Simulation summary

Task: estimate the r2SCAN result for hexagonal Al5Y (P6322, hexagonal).
Answer: L* (CIELAB colour) 89, a* 0.00, b* (CIELAB color) 0.00 and CIELAB chroma C* 1